We ran r2SCAN meta-GGA on AuIn2S3Cl [No. 166] and found that its quadrupole coupling size (Cl) is 2.58 MHz and its highest NQR line (Cl) is 1.29 MHz.
When Ca3Au2Sn2 [No. 12] is calculated with r2SCAN meta-GGA, the interband ε2 (3 eV) is 6.9 and the interband ε2 (5 eV) is 6.2.
When Ca2Au3Al4Si [No. 115] is calculated with r2SCAN meta-GGA, the unscreened plasma energy of free electrons is 5.30 eV, the least unscreened plasma energy over polarisations is 3.77 eV, the lowest plasmon is 13.38 eV, the plasmonic quality −ε1/ε2 at 633 nm is 0.42, the sunlight absorbed by an opaque piece is 34 % and the daylight through a 10 nm film is 31 %.
We ran r2SCAN meta-GGA on Cs2RbPbF6 [No. 166] and found that its mean Bader basin volume (Cs) is 39.2 Å³, its mean Bader basin volume (Rb) is 25.0 Å³, its mean Bader basin volume (Pb) is 16.8 Å³ and its mean Bader basin volume (F) is 18.8 Å³.
When KLaGeSe4 [P21] is calculated with r²SCAN+rVV10, the mean Bader basin volume (K) is 22.2 Å³, the mean Bader basin volume (La) is 22.1 Å³, the mean Bader basin volume (Ge) is 14.8 Å³ and the mean Bader basin volume (Se) is 36.8 Å³.
We ran r²SCAN+rVV10 on C5H4N2O4Zn [P21/c] and found that its elastic constant (C44) is 10.8 GPa, its elastic constant (C55) is 9.0 GPa, its elastic constant (C66) is 19.2 GPa, its elastic constant (C15) is 1.6 GPa, its elastic constant (C25) is -5.5 GPa and its elastic constant (C35) is 1.3 GPa.
We ran r²SCAN+U+rVV10 on ZnMn3O10 [No. 1] and found that its volume is 12.7 Å³ per atom.
We ran r2SCAN meta-GGA on La4RhPt [No. 15] and found that its nearest neighbours (La–Rh) is 2.72 Å and its nearest neighbours (La–Pt) is 2.87 Å.
When GeIrS4 [No. 12] is calculated with r²SCAN+rVV10, the absorption of a small sphere in water (400 to 700 nm) is 4.6 μm²/μm³ and the absorption of a small sphere in water (700 to 1350 nm) is 11 μm²/μm³.
We ran r2SCAN meta-GGA on LaMg3Ge2 [No. 12] and found that its field gradient Vzz (La) is 4.47 ×10²¹ V/m², its field gradient's asymmetry (La) is 0.19, its quadrupole coupling size (La) is 22.3 MHz and its highest NQR line (La) is 4.75 MHz.
We ran r²SCAN+rVV10 on C2H5LiO2 [No. 61] and found that its shear modulus is 8.5 GPa, its Young's modulus is 22.4 GPa, its Poisson ratio is 0.31, its density is 1.45 g/cm³, its hydrostatic bulk modulus is 19.1 GPa and its universal anisotropy index is 0.92.
When MnRuSn4 [No. 140] is calculated with r2SCAN meta-GGA, the states at Fermi level with spin-orbit coupling is 0.11 per eV per atom.
We ran r2SCAN meta-GGA on Ca4Al3Ge [No. 25] and found that its nearest neighbours (Al–Al) is 2.61 Å, its nearest neighbours (Al–Ge) is 2.62 Å, its nearest neighbours (Ca–Ge) is 3.19 Å and its nearest neighbours (Ca–Al) is 3.21 Å.
When CaLaPtAg [No. 38] is calculated with r2SCAN meta-GGA, the permittivity at 633 nm (ε1) is -1.5 and the permittivity at 633 nm (ε2) is 11.
We ran r2SCAN meta-GGA on IrPd7Pt4 [No. 164] and found that its site moments (Ir) is -0.10 μB.
When Hf2ON2 [No. 1] is calculated with r2SCAN meta-GGA, the hole mass (at 15° from [101]) is 0.83 m_e, the hole mass (at 19° from [011]) is 2.4 m_e and the hole mass (at 12° from [110]) is 6.2 m_e.